| Formula | Space group | expt. | Functional | Result |
|---|---|---|---|---|
| ZnGeN₂ | #122 | - | r²SCAN | mean linear thermal expansivity at 100 K 1.1 ppm/K; mean linear thermal expansivity at 200 K 3.0 ppm/K; mean linear thermal expansivity at 300 K 4.4 ppm/K; mean linear thermal expansivity at 400 K 5.3 ppm/K; mean linear thermal expansivity at 500 K 5.8 ppm/K; mean linear thermal expansivity at 700 K 6.3 ppm/K |
| GaO | P41212 | - | r²SCAN | mean linear thermal expansivity at 1000 K 1.9 ppm/K; mean linear thermal expansivity at 1300 K 2.0 ppm/K |
| CoNi₃Si₈ | #221 | - | r²SCAN | mean linear thermal expansivity at 1000 K 10.9 ppm/K; mean linear thermal expansivity at 1300 K 11.0 ppm/K |
| ordered TiGe₀.₅Si₁.₅ | #59 | - | r²SCAN | mean linear thermal expansivity at 100 K 4.0 ppm/K; mean linear thermal expansivity at 200 K 8.2 ppm/K; mean linear thermal expansivity at 300 K 9.6 ppm/K; mean linear thermal expansivity at 400 K 10.2 ppm/K; mean linear thermal expansivity at 500 K 10.6 ppm/K; mean linear thermal expansivity at 700 K 10.8 ppm/K |
| W₂Co₂₁B₆ | #225 | - | r²SCAN | mean linear thermal expansivity at 100 K 3.5 ppm/K; mean linear thermal expansivity at 200 K 6.5 ppm/K; mean linear thermal expansivity at 300 K 7.8 ppm/K; mean linear thermal expansivity at 400 K 8.4 ppm/K; mean linear thermal expansivity at 500 K 8.7 ppm/K; mean linear thermal expansivity at 700 K 9.0 ppm/K |
| 3C-SiC | #216 | linear thermal expansion coefficient 4.4 10⁻⁶/K (β, ceramic, sintered with B and C additives) | r²SCAN | mean linear thermal expansivity at 100 K 0.2 ppm/K; mean linear thermal expansivity at 200 K 1.2 ppm/K; mean linear thermal expansivity at 300 K 2.5 ppm/K; mean linear thermal expansivity at 400 K 3.4 ppm/K; mean linear thermal expansivity at 500 K 4.0 ppm/K; mean linear thermal expansivity at 700 K 4.6 ppm/K |
| fluorite CeO₂ | - | - | r²SCAN | mean linear thermal expansivity at 1000 K 12.1 ppm/K; mean linear thermal expansivity at 1300 K 12.2 ppm/K |
| InGa3O6 | P-1 | - | r²SCAN | mean linear thermal expansivity at 100 K 1.3 ppm/K; mean linear thermal expansivity at 200 K 3.6 ppm/K; mean linear thermal expansivity at 300 K 5.0 ppm/K; mean linear thermal expansivity at 400 K 5.8 ppm/K; mean linear thermal expansivity at 500 K 6.3 ppm/K; mean linear thermal expansivity at 700 K 6.7 ppm/K |
| Bi₁₂NbO₂₀ | #197 | - | r²SCAN | mean linear thermal expansivity at 100 K 10.6 ppm/K; mean linear thermal expansivity at 200 K 13.4 ppm/K; mean linear thermal expansivity at 300 K 14.4 ppm/K; mean linear thermal expansivity at 400 K 14.9 ppm/K; mean linear thermal expansivity at 500 K 15.2 ppm/K; mean linear thermal expansivity at 700 K 15.5 ppm/K |
| omega-phase Zr | - | Zr (hcp, P63/mmc): linear thermal expansion coefficient 5.78 10⁻⁶/K | r²SCAN | mean linear thermal expansivity at 100 K 5.0 ppm/K; mean linear thermal expansivity at 200 K 6.4 ppm/K; mean linear thermal expansivity at 300 K 6.8 ppm/K; mean linear thermal expansivity at 400 K 6.9 ppm/K; mean linear thermal expansivity at 500 K 7.0 ppm/K; mean linear thermal expansivity at 700 K 7.1 ppm/K |
| In₆IrO₁₂ | #148 | - | r²SCAN | mean linear thermal expansivity at 100 K 2.5 ppm/K; mean linear thermal expansivity at 200 K 5.0 ppm/K; mean linear thermal expansivity at 300 K 6.4 ppm/K; mean linear thermal expansivity at 400 K 7.1 ppm/K; mean linear thermal expansivity at 500 K 7.5 ppm/K; mean linear thermal expansivity at 700 K 7.8 ppm/K |
| LaYO₂(O₂) | #8 | - | r²SCAN | mean linear thermal expansivity at 100 K 4.2 ppm/K; mean linear thermal expansivity at 200 K 7.9 ppm/K; mean linear thermal expansivity at 300 K 9.4 ppm/K; mean linear thermal expansivity at 400 K 10.0 ppm/K; mean linear thermal expansivity at 500 K 10.4 ppm/K; mean linear thermal expansivity at 700 K 10.7 ppm/K |
| double perovskite Sr₂YRuO₆ | - | - | r²SCAN | mean linear thermal expansivity at 100 K 4.1 ppm/K; mean linear thermal expansivity at 200 K 6.8 ppm/K; mean linear thermal expansivity at 300 K 8.1 ppm/K; mean linear thermal expansivity at 400 K 8.7 ppm/K; mean linear thermal expansivity at 500 K 9.1 ppm/K; mean linear thermal expansivity at 700 K 9.5 ppm/K |
| Hf₂(CN₂)N₂ | #164 | - | r²SCAN | mean linear thermal expansivity at 100 K 4.1 ppm/K; mean linear thermal expansivity at 200 K 6.2 ppm/K; mean linear thermal expansivity at 300 K 7.1 ppm/K; mean linear thermal expansivity at 400 K 7.7 ppm/K; mean linear thermal expansivity at 500 K 8.0 ppm/K; mean linear thermal expansivity at 700 K 8.3 ppm/K |
| IrF3 | R-3c | - | r²SCAN | mean linear thermal expansivity at 100 K 4.4 ppm/K; mean linear thermal expansivity at 200 K 8.7 ppm/K; mean linear thermal expansivity at 300 K 10.8 ppm/K; mean linear thermal expansivity at 400 K 11.9 ppm/K; mean linear thermal expansivity at 500 K 12.4 ppm/K; mean linear thermal expansivity at 700 K 13.0 ppm/K |
| CoGa₃ | #136 | - | r²SCAN | mean linear thermal expansivity at 100 K 5.5 ppm/K; mean linear thermal expansivity at 200 K 8.7 ppm/K; mean linear thermal expansivity at 300 K 9.7 ppm/K; mean linear thermal expansivity at 400 K 10.2 ppm/K; mean linear thermal expansivity at 500 K 10.4 ppm/K; mean linear thermal expansivity at 700 K 10.7 ppm/K |